Computed values

Si (elemental silicon), Tc_Si, charge +1, spin 1, about Td symmetry, nucleus: Si with 3 Si at 2.36 Å and 1 Tc at 2.42 Å, 2.42 Å from the atom with the most spin, mean of 4 alike / DD-PBE0 on HSE06 geometries (remark: not fully relaxed) / local spin population from Voronoi analysis: -0.006 electrons